DFT results

- Fe6TiTa3Sc2 (I4mm): PBEsol electronic DOS in a window of about ±0.4 eV centered on the Fermi energy 0.699 states/eV per atom, spin polarization near the Fermi level 26.43 %, G_H 84.00 GPa, E_Hill 219.6 GPa, max. Γ phonon freq. (computed cell) 309.9 1/cm, maximum local spin moment 0.560 μ_B
- fcc Ag: PBEsol electronic DOS in a window of about ±0.4 eV centered on the Fermi energy 0.262 states/eV per atom, ħω_p (directional average) 9.207 eV, directionally averaged resistivity–mean free path product 8.336 10⁻¹⁶ Ω m²; vs lab value: plasma energy = 9.2 eV (Drude plasma energy)
- Sc3Ti3Ru2Al4 (I4/mmm): LDA electronic DOS in a window of about ±0.4 eV centered on the Fermi energy 0.831 states/eV per atom
- Li3Ag2HgAt6 (P31m): r2SCAN+SOC electronic DOS in a window of about ±0.4 eV centered on the Fermi energy 0.227 states/eV per atom
- SnHf2 (Fmmm): optB88-vdW electronic DOS in a window of about ±0.4 eV centered on the Fermi energy 0.643 states/eV per atom
- CdZnPt8Co2 (I4/mmm), under 10 GPa: r2SCAN electronic DOS in a window of about ±0.4 eV centered on the Fermi energy 0.634 states/eV per atom, spin polarization near the Fermi level -31.72 %, maximum local spin moment 2.209 μ_B
- Ru2YP2 (Fmmm): r2SCAN+rVV10 electronic DOS in a window of about ±0.4 eV centered on the Fermi energy 0.348 states/eV per atom
- Mo4WNb (P-1): HSE06 electronic DOS in a window of about ±0.4 eV centered on the Fermi energy 0.394 states/eV per atom
- Au2CuIr6Ta3 (Immm): r2SCAN electronic DOS in a window of about ±0.4 eV centered on the Fermi energy 0.552 states/eV per atom, max. Γ phonon freq. (computed cell) 200.3 1/cm, mixing enthalpy with respect to I4/mmm TaIr2Cu and I4/mmm TaIr2Au 0.153 meV/atom
- Y10BC (C2/m): LDA electronic DOS in a window of about ±0.4 eV centered on the Fermi energy 1.328 states/eV per atom
- Ca3NbO4 (P2/c), on the lattice of Ca3VO4: HISS electronic DOS in a window of about ±0.4 eV centered on the Fermi energy 0.119 states/eV per atom
- Co2WSi2 (Fmmm): AM05 electronic DOS in a window of about ±0.4 eV centered on the Fermi energy 0.749 states/eV per atom